Calculated properties

When ordered Cd0.8Zn0.2Se (I-4m2) (uniaxial [001] strain of +0.8%) is calculated with Stillinger-Weber (force field), the strain energy per atom is 0.341 meV atom⁻¹ and the σ_uniaxial (tensile > 0) is 0.519 GPa.